Crystal  Space group  Method  Formation energy [eV per atom]  experiment
lead dioxide  Pnma, No. 62  r²SCAN  -0.83  PbO2 (plattnerite, P42/mnm): formation enthalpy -277.4 kJ/mol (298.15 K)
cubic indium arsenide  F4̄3m, No. 216  r2SCAN+rVV10  -0.36  formation enthalpy -58.6 kJ/mol (298 K)
Ag₂BaSe₄Si  I4̄2m, No. 121  r2SCAN+rVV10  -0.92  -
Mn4Co15Ga4Al14  R-3m  r²SCAN  -0.37  -
BeCo₃P₂  P2₁2₁2₁, No. 19  r²SCAN  -0.34  -
BCoO₅Sr₂  P1, No. 1  r2SCAN+U  -2.58  -
AsBaRh  P6₃/mmc, No. 194  r²SCAN  -0.89  -
LaNO₅Pb  Cm, No. 8  vdW-DF-cx  -1.62  -
thallium tetrafluoroborate  C2/c, No. 15  r2SCAN+rVV10  -2.84  -
BiAsI4Cl2  P-1  r2SCAN+D4  -0.56  -
Li5CuS3  P3m1  HSE  -1.27  -
CdMg₄S₅  I4/m, No. 87  HSEsol  -1.43  -
O₇Se₂Sr₂  P1̄, No. 2  r2SCANh  -1.93  -
LiLuO2  Pmmn  PBE0  -3.00  -
Cs₅Fe₄S₉  Immm, No. 71  r²SCAN  -1.02  -
NNbTa₂  C222₁, No. 20  r²SCAN  -0.76  -
Al₂LaNi  Pnma, No. 62  r²SCAN  -0.47  -
InSnTh  I4₁/amd, No. 141  GGA-PBE  -0.45  -
Ca6AgAl  Pmn21  GGA-PBE  -0.14  -
VF3  Imma  r²SCAN  -3.23  VF3 (R-3c): formation enthalpy -319 kcal/mol (298 K)
laffittite (AgAsHgS₃)  -  r²SCAN  -0.19  -
CoCr₂Li₃O₆  C2/m, No. 12  r2SCAN+U  -2.17  -
iron(II) fluoride  Cm, No. 8  GGA-PBE  -1.82  FeF2 (TiO2 type, P42/mnm): formation enthalpy -2.44 eV/atom
Hf2Zr2In  Cmmm  r²SCAN  -0.20  -